Computed values

crystal	system	theory	remark	base-10 logarithm of the uptake rate on Cu(111) relative to HfO2 at 150 °C	base-10 logarithm of the uptake rate on Cu(111) relative to HfO2 at 250 °C	base-10 logarithm of the uptake rate on Cu(111) relative to HfO2 at 350 °C
clean copper (111) versus OH-terminated amorphous HfO2 (6.7 OH/nm²)	initial uptake of (cyclopentadienyl)tris(dimethylamido)hafnium after the inhibitor acetylacetone (enol) (100 Pa; a full layer wherever it stays), precursor pressure of 10 Pa	transition-state theory on optB88-vdW//r2SCAN+rVV10 (no better than guessing on published processes)	r2SCAN+rVV10 missed its lab check on sticking probabilities; first steps on ideal surfaces, not a film's selectivity; one patch of a glass that a learned potential made; this approach missed its lab check on selectivity; uptake on Cu(111) is rough; uptake on HfO2 is rough	25.3	21.9	19.2